Computed values

## monoclinic F₆In₂Zr (No. 12), oxygen on the fluorine site (site 1 of 2), 1 out of 18
EV93 results
net spin moment of the cell: 1 μB
largest spin moment on one atom: 0.302 μB

## tetragonal Rh₈Sn(001) surface (No. 139), d_slab = 7.7 Å
AM05 results
calculated band gap: 0.00 eV

## Fe2Pt2Ni5, (100) film, about 12 Å thick (on the ordered crystal's own axes), with Co for the outermost Ni
LDA results
net moment: 1.28 μB/atom

## monoclinic HfS₂Se₂Ta (No. 12), 2D sheet, 1L
MS0 results
density of states within about 0.2 eV of the Fermi level: 0.380 states/eV per atom

## triclinic Mg₂Pb₂Se₃Te(010) surface (No. 1), d_slab = 10.4 Å
LDA results
remark: doubtful: the cell's symmetry or starting geometry may have kept it from a lower structure
ionization energy: 4.99 eV

## La3IrAu (Cmcm), (100) surface, 8.3 Å film
r2SCAN results
work function: 2.77 eV

## HfTi2N (Cmmm)
mBEEF results
remark: doubtful: it includes the strain energy of another functional's geometry
energy of formation: -1.06 eV/atom

## rhombohedral AuBa₂Ca (No. 160), rubidium on the barium site (12-fold site), Rb doping level: 7.14%
PBEsol results
density of states within about 0.4 eV of the Fermi level: 1.057 states/eV per atom

## orthorhombic InNbTi₂(001) surface (No. 63), d_slab = 9.4 Å
r2SCAN results
surface energy: 1.92 J/m2

## Mo₂V₅, film, in (100) orientation,, ~9 Å slab cut parallel to the {332} planes of the cubic parent structure
r2SCAN results
work function: 3.82 eV

## chalcopyrite Ga₀.₅Al₀.₅As(110) surface (No. 122), d_slab = 14.0 Å
mBEEF results
remark: doubtful: it includes the strain energy of another functional's geometry
surface energy: 0.77 J/m2

## tetragonal Co₅Ga₄Mn(110) surface (No. 123), d_slab = 4.0 Å
PBEsol results
net moment: 0.77 μB/atom

## monoclinic Ba₄Br₅Sb(010) surface (No. 12), d_slab = 4.9 Å
PBEsol results
calculated band gap: 1.19 eV

## orthorhombic Ba₂O₄Si, rubidium on the barium site (7-fold site), 1 out of 8
DD-r²SCANH results
calculated widest gap near the Fermi level: 5.801 eV
calculated gap between filled and empty levels: 1.584 eV
net spin moment of the cell: 1 μB
largest spin moment on one atom: 0.539 μB

## Co₂Fe₂Ge, film, in (0001) orientation,, ca. 12 Å thick, in the ordered crystal's own setting, outermost Fe sites occupied by Mn
HSE06 results
density of states within about 0.2 eV of the Fermi level: 0.308 states/eV per atom
spin polarisation near the Fermi level: -24.05 %
largest spin moment on one atom: 4.114 μB

## full-Heusler AlCo₂Mn(110) surface, d_slab = 9.9 Å
r2SCAN results
surface energy: 2.36 J/m2